1. clean TiN(100) slab, surface Ti atom (bonded to 5 N, and to Cl of the adsorbate; level with the adsorbate-free surface's top heavy atom; one of 4 alike) beside intact adsorbed MoCl5, 0.86 nm⁻² coverage: r2SCAN+rVV10 (remark: may be in another magnetic state) minimum Ti–N bond length 2.10 Å, distance from Ti to its farthest bonded N neighbor 2.16 Å, surface–adsorbate Ti–Cl bond length 2.43 Å